Computed values

* L12 Pt3Sn (Pm-3m), W substituting for Sn, 1 in 8: LDA (remark: doubtful: it includes the strain energy of another functional's geometry) ΔE_sub 1.15 eV
* GaNa3I4 (I4/mmm, No. 139), (100) slab, thickness t = 12.8 Å: WC calculated minimum vertical band gap 2.592 eV
* PbSn5Se8 (C2/m, No. 12): r2SCAN+rVV10 N(E) within ~0.4 eV of EF 0.440 states/eV per atom
* ordered SrSe0.8Te0.2 (I4/m, No. 87), S substituting for Se (SSe), 1 in every 16 substituted: PBEsol calculated largest gap near EF 1.907 eV, calculated E_gap (HOMO-LUMO) 1.907 eV
* AgZr4 (I4/mmm, No. 139), neutral interstitial C atom (C_i), supercell of 25 atoms: OFR2 N(E) within ~0.4 eV of EF 0.975 states/eV per atom
* ordered ZnS0.125Se0.875 (P1, No. 1), Fe substituting for Zn (FeZn) (site 3 of 6), 1 in every 24 substituted: LDA net spin magnetisation per cell 3.999 μ_B, largest on-site spin moment 3.092 μ_B
* Ru8Cu2NiCo3Pt2 (I4mm, No. 107): r2SCAN (remark: doubtful: the cell isn't fully relaxed) formation enthalpy 0.22 eV per atom
* RuCu2Al3 (P4/mmm), neutral Ru vacancy, 24-atom cell, from the pure elements: PBEsol E_form 2.05 eV
* Sr2MnTeO6 (I4/m), (100) surface, 5.6 Å film: HISS (remark: not the ground state) EA 3.88 eV
* In2Ga3As4Sb (I-4m2), neutral Sb-on-Ga antisite (site 2 of 2), 30-atom cell: vdW-DF2 calculated E_gap (HOMO-LUMO) 0.000 eV
* Al6Ge5 (R-3c), Pd substituting for Al, 1 in 24: PBEsol ΔE_sub 0.00 eV
* ZnTi6As2 (P-62m, No. 189), (10-10) slab, thickness t = 11.9 Å: PBEsol vacuum work function 3.89 eV
* InCuRa2O4 (P4/mmm, No. 123): r2SCAN0 calculated largest gap near EF 3.804 eV, calculated E_gap (HOMO-LUMO) 3.804 eV
* Al2Ga3In2Sb7 (Imm2, No. 44), neutral vacant Sb site (VSb) (site 3 of 7), pure-element reservoirs, 28-atom supercell: PET-OMat-S (machine-learned potential) E_form 1.94 eV
* InRh4Ca2Sb3 (P-4m2, No. 115), neutral vacant Rh site (VRh) (site 2 of 3), supercell of 30 atoms: HSE06 N(E) within ~0.4 eV of EF 0.456 states/eV per atom
* Cu3Al5 (C2/m), (100) surface, 9.2 Å film: PBEsol vacuum work function 4.40 eV
* SnZn4Au3Ba2 (C222, No. 21), Cd substituting for Zn (CdZn) (site 2 of 3), 1 in every 12 substituted: rMS-RPBEl N(E) within ~0.4 eV of EF 0.494 states/eV per atom
* InGaAl2S6 (R3): HSE06 calculated largest gap near EF 2.637 eV, calculated E_gap (HOMO-LUMO) 2.637 eV
* HfPt2Si2 (I4/mmm), (100) surface, 3.9 Å film: vdW-DF-C09 N(E) within ~0.2 eV of EF 0.423 states/eV per atom
* InKO2 (R-3m, No. 166), neutral vacant K site (VK), pure-element reservoirs, 28-atom supercell: r2SCAN E_form 3.74 eV
* MgCdZn4S6 (R3), neutral Cd vacancy, 48-atom cell, from the pure elements: vdW-DF-C09 (remark: doubtful: it includes the strain energy of another functional's geometry) E_form 3.98 eV
* ordered Ga1.5Al0.5NP (R3m, No. 160), (11-20) slab, thickness t = 7.0 Å: HSE06 EA 3.97 eV
* CSi7 (P-4m2, No. 115), P substituting for Si (PSi) (site 2 of 4), 1 in every 28 substituted: PBEsol N(E) within ~0.4 eV of EF 0.123 states/eV per atom
* Al4AgYGe2 (R-3m, No. 166): LDA N(E) within ~0.4 eV of EF 0.242 states/eV per atom